DFT results

| Compound | Symmetry | Method | Remark | Result |
|---|---|---|---|---|
| strontium nitride bromide | R3m, rhombohedral | v2-sregTM | doubtful | hole mass (harmonic mean over directions) 3.572 m_e |
| ScNb2Mo | Immm | HSE12s | - | density of states within about 0.2 eV of the Fermi level 1.061 states/eV per atom; mean Fermi velocity 3.795 10⁵ m/s |